Calculated properties

At the DFT-HSE06 level, a (001)-oriented surface of NiBiSe (space group P2₁3) (t_film = 6.1 Å) shows an electron affinity of 4.3 eV.